{"compound": "BiNaTl2", "space_group": "#131", "method": "r2SCAN", "volume [Å³ per atom]": 30.0}